DFT results

formula & symmetry & system & functional & calculated E$_{gap}$ [eV] \\
\hline
RbAu$_{3}$S$_{2}$ & C2/m, No. 12 & uniaxial strain ε = -0.75% along [010] & RPBE & 1.6 \\
Ti$_{2}$ZrO$_{6}$ & Immm, No. 71 & at the lattice parameters of Hf$_{2}$ZrO$_{6}$ & SCAN & 1.7 \\
Al2SnO5 & Pnma & - & GGA-PBE & 2.6 \\
Pb$_{3}$Sn$_{2}$ZnS$_{6}$ & P4mm, No. 99 & - & LDA & 0.3 \\